[HSEsol] LiSeAsS (Pm): computed widest gap near the Fermi level = 0.522 eV, computed gap between filled and empty levels = 0.522 eV
[r²SCAN] Sr₂NiH₅ (strontium nickel hydride) (I4mm), neutral hydrogen monovacancy (site 2 of 2), simulation box of 32 atoms (remark: doubtful: the cells may be in different spin or electronic states, so their differences needn't come from the stated change): density of states within about 0.4 eV of the Fermi level = 0.081 states/eV per atom
[HISS] pucherite (bismuth vanadate), (010) surface, thickness t = 17.8 Å: computed smallest direct gap = 4.484 eV
[HSE06] In₃NP₂(010) surface (Imm2), thickness t = 11.9 Å: ionization energy = 5.63 eV